Relaxed structures from a DFT study of Y on W's site at the ⟨100⟩ edge dislocation in W (Im-3m)

They can include metastable forms and reference structures, such as a clean host or a free molecule. Learned potentials proposed many of the starting structures, and made any amorphous part.

The defect in the dipole's cell (W587Y), relaxed in PBEsol with the first 382 atoms held:
588
Lattice="33.445 0 0 0.0809 31.2054 2.2307 0 0 8.9226" pbc="T T T"
W 15.821 0.064 2.232
W 12.425 0.322 2.232
W 24.232 1.835 2.231
W 20.968 1.888 2.232
W 27.504 1.912 2.231
W 30.802 2.045 2.232
W 17.658 2.068 2.232
W 0.664 2.185 2.232
W 3.999 2.333 2.232
W 14.274 2.309 2.232
W 7.396 2.539 2.232
W 10.779 2.627 2.232
W 22.636 4.068 2.231
W 25.859 4.076 2.231
W 19.402 4.161 2.232
W 29.096 4.163 2.231
W 16.137 4.323 2.232
W 32.348 4.284 2.231
W 2.171 4.414 2.232
W 12.809 4.541 2.233
W 5.481 4.56 2.232
W 8.957 4.834 2.232
W 21.084 6.326 2.231
W 24.266 6.288 2.231
W 27.449 6.329 2.231
W 17.896 6.437 2.232
W 30.641 6.422 2.231
W 0.392 6.541 2.232
W 14.69 6.59 2.232
W 3.595 6.667 2.232
W 11.393 6.681 2.233
W 6.807 6.814 2.232
W 22.718 8.534 2.231
W 25.854 8.534 2.232
W 19.59 8.608 2.232
W 28.993 8.598 2.231
W 16.487 8.743 2.232
W 32.126 8.707 2.232
W 1.792 8.837 2.232
W 13.454 8.913 2.232
W 4.85 8.987 2.232
W 7.802 9.185 2.233
W 10.563 9.183 2.232
W 21.205 10.814 2.231
W 24.3 10.77 2.231
W 27.401 10.803 2.231
W 18.135 10.932 2.232
W 30.495 10.9 2.231
W 0.12 11.032 2.232
W 15.109 11.109 2.232
W 3.159 11.185 2.232
W 12.132 11.34 2.232
W 6.156 11.366 2.233
W 9.147 11.52 2.232
W 22.769 13.034 2.231
W 25.846 13.027 2.231
W 19.71 13.134 2.232
W 28.918 13.105 2.231
W 31.969 13.237 2.232
W 16.683 13.304 2.232
W 13.679 13.516 2.232
W 21.245 15.331 2.231
W 24.306 15.262 2.231
W 27.367 15.314 2.231
W 30.408 15.446 2.232
W 18.22 15.505 2.232
W 15.21 15.702 2.232
W 22.773 17.513 2.232
W 25.827 17.508 2.231
W 28.854 17.647 2.232
W 19.751 17.691 2.232
W 16.747 17.902 2.232
W 24.283 19.686 2.232
W 27.274 19.84 2.231
W 21.297 19.866 2.232
W 18.321 20.097 2.232
W 22.867 22.024 2.232
W 25.628 22.022 2.231
W 19.975 22.294 2.232
W 16.943 22.464 2.232
W 26.622 24.393 2.232
W 22.036 24.525 2.231
W 18.74 24.617 2.232
W 24.471 26.372 2.232
W 27.949 26.646 2.232
W 20.621 26.665 2.232
W 17.293 26.883 2.232
W 22.651 28.58 2.232
W 26.033 28.667 2.232
W 19.156 28.898 2.232
W 29.43 28.874 2.232
W 15.771 29.138 2.232
W 24.314 30.817 2.231
W 21.004 30.885 2.232
W 27.634 30.936 2.232
W 17.608 31.142 2.232
W 30.98 31.095 2.232
W 14.101 0.205 4.463
W 22.601 1.844 4.462
W 25.863 1.861 4.462
W 19.317 1.969 4.462
W 29.15 1.976 4.462
W 32.454 2.115 4.462
W 15.971 2.182 4.463
W 2.324 2.257 4.463
W 5.684 2.424 4.463
W 12.457 2.529 4.462
W 9.075 2.605 4.463
W 21.022 4.102 4.462
W 24.245 4.059 4.462
W 27.475 4.113 4.462
W 17.77 4.238 4.462
W 30.719 4.221 4.462
W 0.532 4.348 4.462
W 14.488 4.428 4.463
W 3.808 4.481 4.462
W 7.179 4.674 4.463
W 10.594 4.912 4.462
W 22.674 6.297 4.462
W 25.855 6.3 4.462
W 19.489 6.374 4.462
W 29.042 6.37 4.462
W 16.29 6.512 4.463
W 32.237 6.48 4.462
W 1.988 6.603 4.462
W 5.187 6.731 4.463
W 13.061 6.655 4.463
W 8.479 6.904 4.462
W 24.284 8.525 4.462
W 21.151 8.563 4.462
W 27.423 8.559 4.462
W 30.56 8.65 4.462
W 18.032 8.67 4.462
W 0.24 8.77 4.463
W 14.951 8.826 4.463
W 3.329 8.908 4.463
W 11.968 9.009 4.462
W 6.335 9.067 4.464
W 9.197 9.36 4.463
W 22.75 10.782 4.462
W 25.85 10.777 4.462
W 28.95 10.845 4.462
W 19.666 10.865 4.462
W 16.614 11.014 4.463
W 32.033 10.962 4.462
W 1.644 11.107 4.463
W 13.614 11.212 4.463
W 4.661 11.273 4.463
W 7.637 11.475 4.463
W 10.658 11.481 4.463
W 24.307 13.019 4.462
W 21.236 13.073 4.462
W 27.384 13.057 4.462
W 18.192 13.211 4.462
W 30.446 13.166 4.462
W 0.043 13.313 4.463
W 15.179 13.408 4.463
W 12.176 13.619 4.463
W 22.773 15.28 4.462
W 25.84 15.273 4.462
W 19.729 15.409 4.462
W 28.889 15.375 4.462
W 16.715 15.603 4.463
W 24.299 17.484 4.462
W 21.254 17.587 4.462
W 27.344 17.567 4.462
W 18.251 17.799 4.463
W 22.772 19.725 4.462
W 25.793 19.731 4.462
W 28.769 19.934 4.463
W 19.815 19.994 4.463
W 16.815 20.193 4.462
W 24.233 21.846 4.462
W 27.095 22.14 4.462
W 21.462 22.197 4.463
W 18.479 22.38 4.463
W 24.951 24.303 4.463
W 28.242 24.476 4.462
W 20.368 24.551 4.462
W 17.139 24.695 4.463
W 22.834 26.295 4.463
W 26.25 26.533 4.463
W 18.942 26.778 4.462
W 24.354 28.601 4.462
W 20.972 28.678 4.463
W 27.746 28.783 4.462
W 17.459 29.025 4.463
W 22.663 30.819 4.462
W 25.969 30.86 4.463
W 19.329 31.001 4.462
W 29.31 31.017 4.463
W 15.821 0.064 6.694
W 12.425 0.322 6.694
W 24.232 1.835 6.693
W 20.968 1.888 6.693
W 27.504 1.912 6.693
W 30.802 2.045 6.693
W 17.658 2.068 6.693
W 0.664 2.185 6.693
W 3.999 2.333 6.693
W 14.274 2.309 6.694
W 7.396 2.539 6.694
W 10.779 2.627 6.694
W 22.636 4.068 6.693
W 25.859 4.076 6.693
W 19.402 4.161 6.693
W 29.096 4.163 6.693
W 16.137 4.323 6.693
W 32.348 4.284 6.693
W 2.171 4.414 6.693
W 12.809 4.541 6.694
W 5.481 4.56 6.694
W 8.957 4.834 6.694
W 21.084 6.326 6.693
W 24.266 6.288 6.693
W 27.449 6.329 6.693
W 17.896 6.437 6.693
W 30.641 6.422 6.693
W 0.392 6.541 6.693
W 14.69 6.59 6.693
W 3.595 6.667 6.693
W 11.393 6.681 6.694
W 6.807 6.814 6.693
W 22.718 8.534 6.693
W 25.854 8.534 6.693
W 19.59 8.608 6.693
W 28.993 8.598 6.693
W 16.487 8.743 6.693
W 32.126 8.707 6.693
W 1.792 8.837 6.693
W 13.454 8.913 6.693
W 4.85 8.987 6.694
W 7.802 9.185 6.694
W 10.563 9.183 6.694
W 21.205 10.814 6.693
W 24.3 10.77 6.692
W 27.401 10.803 6.693
W 18.135 10.932 6.693
W 30.495 10.9 6.693
W 0.12 11.032 6.693
W 15.109 11.109 6.693
W 3.159 11.185 6.693
W 12.132 11.34 6.693
W 6.156 11.366 6.694
W 9.147 11.52 6.694
W 22.769 13.034 6.693
W 25.846 13.027 6.693
W 19.71 13.134 6.693
W 28.918 13.105 6.693
W 31.969 13.237 6.693
W 16.683 13.304 6.693
W 13.679 13.516 6.694
W 21.245 15.331 6.693
W 24.306 15.262 6.693
W 27.367 15.314 6.692
W 30.408 15.446 6.693
W 18.22 15.505 6.693
W 15.21 15.702 6.693
W 22.773 17.513 6.693
W 25.827 17.508 6.693
W 28.854 17.647 6.693
W 19.751 17.691 6.693
W 16.747 17.902 6.693
W 24.283 19.686 6.693
W 27.274 19.84 6.693
W 21.297 19.866 6.693
W 18.321 20.097 6.693
W 22.867 22.024 6.693
W 25.628 22.022 6.692
W 19.975 22.294 6.693
W 16.943 22.464 6.693
W 26.622 24.393 6.693
W 22.036 24.525 6.692
W 18.74 24.617 6.693
W 24.471 26.372 6.693
W 27.949 26.646 6.693
W 20.621 26.665 6.693
W 17.293 26.883 6.693
W 22.651 28.58 6.693
W 26.033 28.667 6.693
W 19.156 28.898 6.693
W 29.43 28.874 6.694
W 15.771 29.138 6.694
W 24.314 30.817 6.693
W 21.004 30.885 6.693
W 27.634 30.936 6.693
W 17.608 31.142 6.693
W 30.98 31.095 6.693
W 14.101 0.205 8.925
W 22.601 1.844 8.924
W 25.863 1.861 8.924
W 19.317 1.969 8.924
W 29.15 1.976 8.924
W 32.454 2.115 8.924
W 15.971 2.182 8.924
W 2.324 2.257 8.924
W 5.684 2.424 8.925
W 12.457 2.529 8.924
W 9.075 2.605 8.925
W 21.022 4.102 8.924
W 24.245 4.059 8.924
W 27.475 4.113 8.924
W 17.77 4.238 8.924
W 30.719 4.221 8.924
W 0.532 4.348 8.924
W 14.488 4.428 8.925
W 3.808 4.481 8.924
W 7.179 4.674 8.924
W 10.594 4.912 8.924
W 22.674 6.297 8.924
W 25.855 6.3 8.924
W 19.489 6.374 8.924
W 29.042 6.37 8.923
W 16.29 6.512 8.924
W 32.237 6.48 8.924
W 1.988 6.603 8.924
W 5.187 6.731 8.925
W 13.061 6.655 8.925
W 8.479 6.904 8.924
W 24.284 8.525 8.924
W 21.151 8.563 8.924
W 27.423 8.559 8.924
W 30.56 8.65 8.924
W 18.032 8.67 8.924
W 0.24 8.77 8.924
W 14.951 8.826 8.924
W 3.329 8.908 8.924
W 11.968 9.009 8.924
W 6.335 9.067 8.925
W 9.196 9.36 8.925
W 22.75 10.782 8.924
W 25.85 10.777 8.924
W 28.95 10.845 8.924
W 19.666 10.865 8.924
W 16.614 11.014 8.925
W 32.033 10.962 8.924
W 1.644 11.107 8.925
W 13.614 11.212 8.924
W 4.661 11.273 8.925
W 7.637 11.475 8.925
W 10.658 11.481 8.925
W 24.307 13.019 8.924
W 21.236 13.073 8.924
W 27.384 13.057 8.924
W 18.192 13.211 8.924
W 30.446 13.166 8.924
W 0.043 13.313 8.925
W 15.179 13.408 8.924
W 12.176 13.619 8.925
W 22.773 15.28 8.924
W 25.84 15.273 8.924
W 19.729 15.409 8.924
W 28.889 15.375 8.924
W 16.715 15.603 8.924
W 24.299 17.484 8.923
W 21.254 17.587 8.923
W 27.344 17.567 8.923
W 18.251 17.799 8.923
W 22.772 19.725 8.923
W 25.793 19.731 8.923
W 28.769 19.934 8.923
W 19.815 19.994 8.923
W 16.815 20.193 8.923
W 24.233 21.846 8.923
W 27.095 22.14 8.923
W 21.462 22.197 8.924
W 18.479 22.38 8.923
W 24.951 24.303 8.924
W 28.242 24.476 8.923
W 20.368 24.551 8.923
W 17.139 24.695 8.923
W 22.834 26.295 8.924
W 26.25 26.533 8.923
W 18.942 26.778 8.923
W 24.354 28.601 8.923
W 20.972 28.678 8.924
W 27.746 28.783 8.923
W 17.459 29.025 8.923
W 22.663 30.819 8.923
W 25.969 30.86 8.923
W 19.329 31.001 8.923
W 29.31 31.017 8.923
W 2.448 0.115 2.232
W 5.795 0.273 2.232
W 9.117 0.392 2.233
W 1.556 13.39 2.232
W 4.575 13.556 2.233
W 7.604 13.695 2.233
W 10.658 13.691 2.232
W 33.436 15.602 2.232
W 3.019 15.757 2.234
W 6.062 15.884 2.232
W 9.126 15.941 2.235
W 12.185 15.874 2.232
W 31.87 17.812 2.232
W 1.456 17.967 2.231
W 4.508 18.084 2.226
W 13.721 18.071 2.232
W 7.585 18.164 2.226
W 10.663 18.171 2.232
W 30.268 20.021 2.232
W 33.303 20.172 2.232
W 2.924 20.299 2.226
W 15.297 20.274 2.231
W 6.026 20.381 2.219
W 9.138 20.432 2.227
W 12.23 20.391 2.232
W 28.576 22.22 2.231
W 31.63 22.37 2.232
W 1.284 22.498 2.234
W 4.398 22.606 2.18
W 13.846 22.599 2.231
W 7.612 22.675 2.18
W 10.73 22.673 2.234
W 29.831 24.541 2.232
W 33.03 24.667 2.232
W 2.775 24.789 2.225
W 15.536 24.77 2.231
W 5.982 24.9 2.217
W 9.177 24.926 2.225
W 12.352 24.882 2.232
W 31.255 26.794 2.232
W 1.077 26.925 2.232
W 14.03 27.047 2.232
W 4.33 27.059 2.225
W 7.574 27.148 2.226
W 10.798 27.142 2.232
W 32.762 29.024 2.231
W 2.624 29.165 2.235
W 5.926 29.303 2.232
W 12.464 29.32 2.232
W 9.201 29.375 2.235
W 0.78 0.039 4.463
W 4.117 0.193 4.462
W 7.462 0.349 4.462
W 10.768 0.391 4.463
W 3.067 13.473 4.463
W 6.086 13.636 4.463
W 9.131 13.72 4.463
W 31.921 15.522 4.463
W 1.504 15.679 4.463
W 4.539 15.826 4.463
W 13.702 15.796 4.463
W 7.591 15.928 4.463
W 10.659 15.922 4.463
W 30.361 17.732 4.463
W 33.385 17.891 4.462
W 2.982 18.04 4.463
W 15.238 17.995 4.462
W 6.045 18.131 4.463
W 12.194 18.131 4.463
W 9.122 18.188 4.463
W 31.779 20.099 4.462
W 1.38 20.239 4.462
W 4.447 20.305 4.462
W 13.768 20.34 4.462
W 7.61 20.374 4.463
W 10.694 20.421 4.463
W 30.097 22.299 4.462
W 33.177 22.437 4.462
W 15.4 22.537 4.463
W 2.841 22.555 4.463
W 12.29 22.644 4.463
Y 6.006 22.653 4.463
W 9.173 22.684 4.463
W 31.434 24.605 4.463
W 1.174 24.73 4.462
W 13.946 24.835 4.462
W 4.341 24.889 4.463
W 10.774 24.915 4.463
W 7.618 24.962 4.463
W 29.62 26.727 4.462
W 32.896 26.862 4.463
W 2.709 26.986 4.463
W 15.661 26.97 4.463
W 5.955 27.108 4.463
W 9.186 27.149 4.463
W 12.409 27.108 4.463
W 31.102 28.952 4.462
W 0.969 29.097 4.463
W 4.278 29.236 4.463
W 14.115 29.239 4.463
W 7.567 29.351 4.463
W 10.833 29.368 4.463
W 32.646 31.171 4.462
W 2.448 0.113 6.693
W 5.795 0.274 6.694
W 9.116 0.391 6.694
W 1.556 13.39 6.694
W 4.575 13.556 6.693
W 7.604 13.695 6.694
W 10.658 13.691 6.694
W 33.435 15.602 6.694
W 3.019 15.757 6.691
W 6.062 15.884 6.694
W 9.126 15.941 6.691
W 12.185 15.874 6.694
W 31.87 17.812 6.693
W 1.456 17.967 6.694
W 4.508 18.084 6.7
W 13.721 18.071 6.693
W 7.585 18.163 6.7
W 10.663 18.171 6.694
W 30.268 20.021 6.693
W 33.303 20.172 6.693
W 2.924 20.298 6.699
W 15.297 20.274 6.693
W 6.026 20.381 6.706
W 9.138 20.432 6.699
W 12.23 20.391 6.693
W 28.576 22.22 6.693
W 31.63 22.37 6.694
W 1.284 22.498 6.692
W 4.398 22.606 6.745
W 13.846 22.599 6.694
W 7.612 22.675 6.746
W 10.73 22.673 6.691
W 29.831 24.541 6.693
W 33.03 24.667 6.693
W 2.775 24.789 6.7
W 15.535 24.77 6.693
W 5.981 24.9 6.709
W 9.177 24.926 6.7
W 12.352 24.882 6.693
W 31.255 26.794 6.693
W 1.077 26.925 6.694
W 14.03 27.047 6.693
W 4.33 27.059 6.7
W 7.574 27.148 6.701
W 10.798 27.142 6.694
W 32.762 29.024 6.694
W 2.624 29.165 6.691
W 5.926 29.303 6.694
W 12.464 29.32 6.694
W 9.201 29.375 6.692
W 0.78 0.039 8.923
W 4.117 0.193 8.925
W 7.462 0.349 8.925
W 10.768 0.39 8.924
W 3.067 13.473 8.924
W 6.086 13.635 8.925
W 9.131 13.721 8.924
W 31.922 15.522 8.924
W 1.504 15.68 8.924
W 4.538 15.822 8.924
W 13.701 15.797 8.924
W 7.592 15.925 8.924
W 10.658 15.924 8.924
W 30.36 17.731 8.924
W 33.384 17.892 8.923
W 2.979 18.032 8.924
W 15.239 17.995 8.924
W 6.045 18.133 8.924
W 12.196 18.132 8.924
W 9.125 18.181 8.924
W 31.782 20.099 8.923
W 1.391 20.241 8.924
W 4.475 20.339 8.924
W 13.766 20.341 8.924
W 7.58 20.41 8.924
W 10.682 20.423 8.924
W 30.099 22.299 8.923
W 33.188 22.437 8.924
W 15.399 22.537 8.924
W 2.868 22.556 8.924
W 6.006 22.647 8.924
W 12.279 22.644 8.924
W 9.145 22.683 8.924
W 31.437 24.604 8.924
W 1.188 24.729 8.924
W 13.944 24.834 8.924
W 4.383 24.856 8.924
W 7.578 24.928 8.925
W 10.761 24.914 8.924
W 29.619 26.727 8.924
W 32.894 26.86 8.924
W 2.706 26.993 8.924
W 15.661 26.97 8.924
W 5.955 27.11 8.924
W 12.411 27.106 8.924
W 9.189 27.157 8.924
W 31.103 28.951 8.924
W 0.971 29.095 8.924
W 4.277 29.24 8.924
W 14.114 29.238 8.924
W 7.569 29.356 8.924
W 10.832 29.367 8.924
W 32.645 31.172 8.924

The defect in the perfect supercell (W251Y), relaxed in PBEsol with the first 46 atoms held:
252
Lattice="22.0824 0 0 11.0412 20.0759 0 0 0 8.9226" pbc="T T T"
W 11.041 2.231 0
W 11.041 6.692 0
W 9.464 8.923 0
W 12.619 8.923 0
W 15.773 8.923 0
W 20.505 11.153 0
W 23.66 11.153 0
W 26.814 11.153 0
W 22.082 13.384 0
W 22.082 17.845 0
W 11.041 0 2.231
W 11.041 4.461 2.231
W 9.464 6.692 2.231
W 12.619 6.692 2.231
W 7.887 8.923 2.231
W 11.041 8.923 2.231
W 14.196 8.923 2.231
W 18.928 11.153 2.231
W 22.082 11.153 2.231
W 25.237 11.153 2.231
W 20.505 13.384 2.231
W 23.66 13.384 2.231
W 22.082 15.615 2.231
W 11.041 2.231 4.461
W 11.041 6.692 4.461
W 9.464 8.923 4.461
W 12.619 8.923 4.461
W 15.773 8.923 4.461
W 20.505 11.153 4.461
W 23.66 11.153 4.461
W 26.814 11.153 4.461
W 22.082 13.384 4.461
W 22.082 17.845 4.461
W 11.041 0 6.692
W 11.041 4.461 6.692
W 9.464 6.692 6.692
W 12.619 6.692 6.692
W 7.887 8.923 6.692
W 11.041 8.923 6.692
W 14.196 8.923 6.692
W 18.928 11.153 6.692
W 22.082 11.153 6.692
W 25.237 11.153 6.692
W 20.505 13.384 6.692
W 23.66 13.384 6.692
W 22.082 15.615 6.692
Y 0 0 -0.001
W 9.466 0 0
W 12.616 0 0
W 15.76 0.001 0.001
W 18.899 0.001 0
W 7.893 2.232 -0.001
W 14.19 2.233 0
W 17.333 2.235 0
W 1.617 2.283 0
W 20.465 2.285 0
W 6.311 4.465 0
W 9.465 4.462 0
W 12.617 4.463 0
W 15.771 4.466 0
W 18.926 4.462 0
W 22.082 4.476 0
W 4.736 6.697 0
W 7.889 6.694 0
W 14.194 6.694 0
W 17.347 6.697 0
W 20.504 6.697 0
W 23.66 6.696 0
W 6.31 8.922 0
W 18.927 8.925 0
W 22.082 8.925 0
W 25.238 8.924 0
W 7.886 11.152 0
W 11.041 11.151 0
W 14.197 11.151 0
W 17.35 11.154 0
W 9.464 13.38 0
W 12.62 13.379 0
W 15.777 13.379 0
W 18.93 13.382 0
W 25.234 13.382 0
W 28.388 13.379 -0.001
W 17.353 15.61 -0.001
W 20.506 15.613 0
W 23.659 15.614 0
W 26.813 15.612 0
W 29.968 15.616 0
W 18.933 17.843 -0.001
W 25.231 17.844 0
W 28.374 17.842 0
W 4.751 0 2.228
W 7.893 0 2.23
W 14.188 0.001 2.232
W 17.331 0 2.229
W 3.166 2.237 2.236
W 6.316 2.232 2.23
W 9.466 2.231 2.231
W 12.616 2.232 2.231
W 15.766 2.233 2.231
W 18.915 2.237 2.237
W 22.082 2.252 2.245
W 4.736 4.464 2.231
W 7.889 4.463 2.23
W 14.193 4.464 2.231
W 17.346 4.465 2.231
W 20.502 4.477 2.237
W 23.663 4.477 2.237
W 6.312 6.694 2.231
W 15.771 6.694 2.231
W 18.925 6.696 2.228
W 22.082 6.7 2.231
W 25.24 6.694 2.228
W 17.35 8.925 2.231
W 20.504 8.926 2.23
W 23.661 8.925 2.23
W 26.815 8.925 2.231
W 6.308 11.151 2.231
W 9.463 11.151 2.23
W 12.62 11.151 2.23
W 15.774 11.151 2.231
W 7.884 13.382 2.228
W 11.042 13.377 2.231
W 14.199 13.38 2.228
W 17.352 13.382 2.231
W 26.813 13.382 2.231
W 9.461 15.6 2.237
W 12.622 15.599 2.236
W 15.777 15.611 2.231
W 18.93 15.613 2.23
W 25.234 15.613 2.23
W 28.387 15.612 2.231
W 11.042 17.824 2.245
W 14.207 17.839 2.235
W 17.357 17.843 2.23
W 20.507 17.844 2.231
W 23.657 17.845 2.231
W 26.807 17.843 2.23
W 29.957 17.84 2.237
W 1.616 0 2.282
W 20.467 0 2.281
W 0 0 4.461
W 3.155 0 4.461
W 6.31 -0.001 4.461
W 9.465 0 4.461
W 12.617 0 4.462
W 15.772 0.001 4.461
W 18.927 0 4.461
W 4.737 2.233 4.461
W 7.89 2.232 4.461
W 14.193 2.232 4.461
W 17.346 2.234 4.461
W 1.58 2.251 4.461
W 20.502 2.251 4.461
W 3.159 4.469 4.461
W 6.312 4.463 4.461
W 9.464 4.462 4.462
W 12.617 4.463 4.461
W 15.77 4.464 4.462
W 18.924 4.47 4.461
W 22.082 4.478 4.461
W 4.735 6.696 4.461
W 7.888 6.693 4.461
W 14.195 6.693 4.462
W 17.348 6.696 4.461
W 20.503 6.701 4.461
W 23.662 6.7 4.461
W 6.31 8.922 4.461
W 18.927 8.924 4.461
W 22.082 8.926 4.461
W 25.238 8.923 4.461
W 11.041 11.15 4.461
W 7.886 11.153 4.461
W 14.197 11.152 4.461
W 17.351 11.153 4.461
W 9.462 13.376 4.461
W 12.621 13.375 4.461
W 15.776 13.38 4.461
W 18.929 13.383 4.461
W 25.235 13.383 4.461
W 28.389 13.38 4.461
W 11.042 15.598 4.461
W 14.2 15.606 4.461
W 17.354 15.612 4.461
W 20.506 15.614 4.462
W 23.659 15.614 4.461
W 26.811 15.612 4.461
W 29.965 15.607 4.461
W 12.622 17.825 4.461
W 15.777 17.842 4.461
W 18.93 17.843 4.461
W 25.233 17.844 4.461
W 28.387 17.843 4.461
W 31.543 17.825 4.461
W 1.616 0 6.64
W 20.467 0 6.64
W 4.752 0 6.692
W 7.894 -0.001 6.69
W 14.189 0.001 6.692
W 17.331 0 6.694
W 3.167 2.236 6.685
W 6.316 2.232 6.692
W 9.466 2.231 6.692
W 12.617 2.232 6.692
W 15.767 2.233 6.692
W 18.916 2.237 6.686
W 22.082 2.252 6.677
W 4.736 4.464 6.691
W 7.889 4.463 6.692
W 14.193 4.463 6.692
W 17.347 4.465 6.692
W 20.502 4.478 6.686
W 23.663 4.476 6.685
W 6.311 6.694 6.692
W 15.771 6.694 6.692
W 18.924 6.696 6.694
W 22.082 6.699 6.691
W 25.24 6.694 6.694
W 17.349 8.925 6.692
W 20.504 8.925 6.692
W 23.661 8.925 6.692
W 26.815 8.925 6.692
W 6.308 11.151 6.691
W 9.463 11.151 6.692
W 12.62 11.15 6.692
W 15.774 11.151 6.692
W 7.884 13.382 6.694
W 11.042 13.376 6.691
W 14.199 13.38 6.694
W 17.352 13.382 6.691
W 26.812 13.382 6.692
W 9.461 15.599 6.685
W 12.622 15.599 6.685
W 15.777 15.611 6.691
W 18.93 15.612 6.692
W 25.234 15.613 6.692
W 28.388 15.612 6.691
W 11.041 17.823 6.676
W 14.208 17.839 6.685
W 17.357 17.843 6.692
W 20.507 17.844 6.692
W 23.658 17.845 6.692
W 26.808 17.844 6.692
W 29.958 17.84 6.686
W 3.184 -0.001 8.921
W 6.322 -0.001 8.921
W 4.75 2.234 8.922
W 3.156 4.46 8.922
W 11.041 15.601 8.922
W 14.197 15.614 8.921
W 12.659 17.791 8.922
W 15.79 17.841 8.922
W 31.507 17.794 8.922
